First-principles data

[Zn(C4H4O6)(H2O)5] species in an aqueous medium, octahedral, singlet, ligand bound by 1 carboxyl O, protonated at alcohol O ×2; ligand, in any protonation state: L-tartrate | ωB97M-V/SMD//B3LYP-D4 with no outer waters | IAO partial charge of Zn 1.56 e | intrinsic atomic orbital charge on the L-tartrate ligand -1.65 e | mean IAO partial charge on the H₂O ligands 0.02 e | max q_IAO(H) 0.433 e